DFT results

Within r2SCAN+rVV10, a Cl atom (bonded to Cu of the surface) of reacted SiCl4 (split into Cl3Si (on Cu and O) and Cl (on Cu)) on clean Cu2O(111) slab (0.81 nm⁻² coverage) (remark: another termination may be more stable; the surface is metastable, as it has a lower form; includes a rearrangement of the slab; other products may be lower) is found to have a Cl–Cu bond length to the surface of 2.10 Å and a height relative to the topmost heavy atom of the surface before adsorption of 1.3 Å.